ordered Hf0.5Zr0.5O2 in Pc, Sb_Hf, polar orthorhombic phase, Hf and Zr in alternate (001) planes, charge 0, spin 1/2, about C1 symmetry, nucleus: Sb with 6 O at 2.02 to 2.33 Å, part of the defect and with the most spin; PBEsol on HSE06 geometries (remark: this charge is never the stable one; the isotropic part lacks core polarization; in a test radical the isotropic part was over 25% off the all-electron value); isotropic ¹²¹Sb hyperfine coupling constant: 13945 MHz; anisotropic ¹²¹Sb hyperfine constant b (A∥ = a + 2b): 62.1 MHz
hexagonal La2O3 in P-3m1, Sb_La, charge -1, spin 1/2, about Cs symmetry, nucleus: Sb with 3 O at 2.04 to 2.17 Å, part of the defect and with the most spin; PBEsol on HSE06 geometries (remark: this charge is never the stable one; the isotropic part lacks core polarization; in a test radical the isotropic part was over 25% off the all-electron value); isotropic ¹²¹Sb hyperfine coupling constant: 228 MHz; anisotropic ¹²¹Sb hyperfine constant b (A∥ = a + 2b): 347 MHz
zinc-blende Si0.5Ge0.5, P_Ge–Sb_Si center, an ordered alloy, charge +1, spin 1/2, about C3v symmetry, nucleus: Sb with 3 Ge at 2.61 Å and 1 P at 2.76 Å, part of the defect, 2.76 Å from the atom with the most spin; HSE06 hybrid DFT (remark: the isotropic part lacks core polarization); isotropic ¹²¹Sb hyperfine coupling constant: 3036 MHz; anisotropic ¹²¹Sb hyperfine constant b (A∥ = a + 2b): 125 MHz